Calculated properties

## GeSi2N4 (Pm)
mBJ results
calculated largest energy gap near the Fermi level: 4.679 eV
calculated occupied-unoccupied gap: 4.679 eV

## wurtzite magnesium selenide (P6_3mc), neutral copper in an interstitial position, 36-atom cell, Mg-rich growth conditions
PET-OMat-S (machine-learned potential) results
ΔE_f: 2.00 eV